Simulation summary

[r2SCAN] HfMoO8Ti2 [#65]: mass density = 6.172 g/cc, nearest-neighbor distance averaged over all atoms = 1.979 Å, a-axis length = 6.615 Å, unit cell dimension b = 6.648 Å, lattice constant c = 6.096 Å, mean Mo-site bond distance (CN = 6) = 2.013 Å
[PBE+D3(BJ)] AlAs7B6 [#42]: mass density = 3.932 g/cc, nearest-neighbor distance averaged over all atoms = 1.973 Å, a-axis length = 7.117 Å, unit cell dimension b = 24.49 Å, lattice constant c = 5.973 Å, average distance from the As site to its first coordination shell = 1.962 Å
[rev-vdW-DF2] MgBr2 [P-3m1]: mass density = 3.832 g/cc, nearest-neighbor distance averaged over all atoms = 2.680 Å, a-axis length = 3.838 Å, lattice constant c = 6.254 Å, mean Mg-site bond distance (CN = 6) = 2.680 Å; vs experiment: density 3.722 g/cm³, a = 3.82 Å (CdI2 type)
[LDA] AlN [F-43m]: mass density = 3.305 g/cc, nearest-neighbor distance averaged over all atoms = 1.884 Å, a-axis length = 4.351 Å, mean N-site bond distance (CN = 4) = 1.884 Å; vs experiment: a = 4.38 Å (zincblende, metastable polytype); AlN (wurtzite, P63mc): density 3.25 g/cm³ (300 K)